Calculated properties

[DFT (PBEsol)] orthorhombic P₂RuW (Pmn2₁): density of states N(E) averaged over approximately EF ± 0.4 eV = 0.613 states/eV per atom
[TPSS] trigonal Cd₂SeTe (112̄0) surface (P3m1), 8.9-Å-thick slab (remark: doubtful: it includes the strain energy of another functional's geometry): surface energy per unit area = 0.16 J/m²
[PET-MAD-S 1.6 (machine-learned potential)] trigonal AlIn₂P₂Sb (P3̄m1): formation energy = -0.14 eV atom⁻¹
[DFT (PBE)] cubic Ca₂H₆Os (111) surface (Fm3̄m), 4.1-Å-thick slab (remark: doubtful: it includes the strain energy of another functional's geometry): surface energy per unit area = 0.50 J/m²
[MACE-MPA-0 (machine-learned potential)] rhombohedral BiMnSbTe₄ (R3m) (remark: doubtful: it includes the strain energy of another functional's geometry): formation energy = -0.17 eV atom⁻¹
[DFT (PBE)] rhombohedral InN₄Sc₂Y (R3m): unit-cell edge length a = 3.314 Å, unit cell dimension c = 31.98 Å
[DFT (PBEsol)] HfZrTi2O8 (Imm2): mean atomic volume = 11.4 Å3/atom
[DFT-LDA] In3Al2P4As (R3m): average electron effective mass = 0.09 mₑ
[PBEsol+D3(BJ)] HgZn4S5 (R3m), (11-20) surface, 7.7 Å film: computed band-gap energy = 2.15 eV
[DFT (PBEsol)] hexagonal C₂GaV (112̄0) surface (P6₃mc), 8.3-Å-thick slab: average distance from each atom to its closest neighbor = 1.893 Å, film thickness (nucleus to nucleus) = 6.838 Å, shortest interatomic distance = 1.805 Å
[DFT (PBE)] monoclinic AlIn₄P₄Sb (010) surface (Cm), 6.3-Å-thick slab: electron affinity = 4.52 eV
[DFT (PBEsol)] tetragonal GeSe₄Tl₂Zn (100) surface (I4̄2m), 7.9-Å-thick slab: average distance from each atom to its closest neighbor = 2.592 Å, film thickness (nucleus to nucleus) = 6.520 Å, shortest interatomic distance = 2.355 Å
[r2SCAN meta-GGA] In3Ga2As3Sb2 (R3m), (11-20) surface, 4.3 Å film: surface energy per unit area = 0.40 J/m²
[DFT-LDA] rhombohedral AlAs₄Ga₃ (112̄0) surface (R3m), 10.0-Å-thick slab: IP = 5.07 eV
[SevenNet-l3i5+D3(BJ) (machine-learned potential)] rhombohedral GaInS₃ (R32): C44 = 13.04 GPa, ν_VRH = 0.386, longitudinal wave speed cL in a polycrystal = 4.953 km/s, transverse wave speed cT in a polycrystalline solid = 2.136 km/s, Debye temperature from elastic constants = 263.5 K
[DFT (PBEsol)] β-germanium nitride (0001) surface, 6.2-Å-thick slab: electron affinity = 5.13 eV
[DFT-LDA] rhombohedral antimony telluride (R3̄m), Va_{Te}[0] (6-fold site), Te-rich environment, 35 atoms per supercell (remark: doubtful: it includes the strain energy of another functional's geometry): E_form = 1.74 eV
[r2SCAN meta-GGA] Al3GaO6 (Cm), Ge substituting for Al (site 3 of 3), 1 in 12: unit-cell edge length a = 11.96 Å, lattice parameter b = 2.949 Å, unit cell dimension c = 5.761 Å, ⟨d⟩ from the doped site to its 4 NNs = 1.879 Å, per-atom volume change ΔV/V0 = 1.560 %
[DFT (PBEsol)] Zr2TaC3 (P-3m1), (10-10) surface, 5.6 Å film: surface energy per unit area = 3.60 J/m²
[DFT (PBE)] antifluorite diberyllium boride (111) surface, 7.9-Å-thick slab: work function = 4.09 eV
[HSE06@PBE] defect chalcopyrite zinc indium selenide: computed band-gap energy = 1.70 eV [experiment: band gap 1.82 eV (defect chalcopyrite, 298 K)]
[DFT (PBEsol)] bcc indium (111) surface, 7.7-Å-thick slab (remark: doubtful: it includes the strain energy of another functional's geometry): surface energy per unit area = 0.45 J/m² [experiment: In (I4/mmm): mean surface energy 0.674 J/m² (high temperature, near melting point)]
[PBE+D3(BJ)] monoclinic As₄Ga₅Sb (Cm), Sb_{As}[0] (site 2 of 4), supercell of 30 atoms: computed HOMO-LUMO energy gap ΔEHL = 0.115 eV
[PW91] trigonal Co₂Fe (0001) surface (P3̄m1), 18.5-Å-thick slab (remark: doubtful: it includes the strain energy of another functional's geometry): surface energy per unit area = 2.21 J/m²